DFT results

* Ag2CdGeS4 [I-42m], +2% uniaxial strain along [100], other dimensions held: GGA-PBEsol strain energy Es 2.185 meV atom⁻¹, axial stress under uniaxial loading (tensile positive) 1.556 GPa
* TaHfMo2P4 [Pmm2]: HSE V/N 15.4 Å³ per atom
* half-Heusler TiPtGe [F-43m]: mBEEF V/N 17.2 Å³ per atom
* CaMg₃Se₄ [Cm], -2.4% uniaxial deformation along [010]: r²SCAN+D3(BJ) V/N 27.7 Å³ per atom